InGa₄As₅ (I-4m2, no. 119) by PET-OMat-S+D3(BJ) (machine-learned potential) -> lowest q = 0 optical phonon frequency ν_opt (minus sign if imaginary) 44.31 cm-1, lattice thermal conductivity at 300 K, averaged over x, y and z 15.56 W/m-K, phonon thermal conductivity perpendicular to the c-axis at 300 K 17.92 W/m-K, average κL at 300 K (isotopically pure) 15.70 W/m-K
tantalum(V) oxide (Ta₂O₅) (Cmmm, no. 65), (001) plane strained biaxially by +1% by r2SCAN -> E_strained − E_unstrained 5.057 meV/atom, mean biaxial stress (tension positive) 5.734 GPa
Zr2VC3 (P-3m1) by HSE06 -> lowest q = 0 optical phonon frequency ν_opt (minus sign if imaginary) 132.4 cm-1
strontium metatantalate (SrTa₂O₆) (C2/m, no. 12) by r2SCAN (remark: without LO-TO splitting) -> highest phonon wavenumber at q = 0 (without LO–TO splitting) 859 cm-1
K₂CdSnS₄ (I-42m, no. 121), at a pressure of 6 GPa by SevenNet-l3i5 (machine-learned potential) -> volume 22.4 Å^3/atom
TaPt (Pmma, no. 51), uniaxial [001] strain of +2%, laterally clamped by r2SCAN -> average nearest-neighbor distance 2.788 angstrom, shortest Ta–X distance (X in the first shell) 2.788 angstrom, longest Ta bond length in the first coordination shell 2.970 angstrom
GaAlP2 (R3m) by r2SCAN -> cell parameter a 3.862 angstrom, c lattice constant 18.92 angstrom, calculated density 3.234 g/cm^3, average nearest-neighbor distance 2.365 angstrom, shortest Al–X distance (X in the first shell) 2.363 angstrom, longest Al bond length in the first coordination shell 2.367 angstrom
TlSbF4 (C2) by r2SCAN -> formation enthalpy -2.32 eV per atom
W₂AgRh (Pmm2, no. 25), lattice fixed to that of W₂IrRh by HSE12 -> calculated electronic band gap 0.00 eV
ZrAuCu₄ (F-43m, no. 216), (111) plane strained biaxially by -1.6% by PBEsol (remark: without LO-TO splitting) -> highest phonon wavenumber at q = 0 (without LO–TO splitting) 353 cm-1
Hf₂ZrVZn₂Ga₂ (C222, no. 21) by HSE06 -> density of states N(E) averaged over approximately EF ± 0.4 eV 0.462 states/eV per atom, maximum zone-centre vibrational frequency of the computational cell 239.9 cm-1, energy of mixing ΔE_mix (reference states: HfZrZnGa and HfVZnGa, both in space group I-4m2) 29.45 meV/atom
ZnRuAs (P-62m) by PBEsol -> lowest q = 0 optical phonon frequency ν_opt (minus sign if imaginary) 71.05 cm-1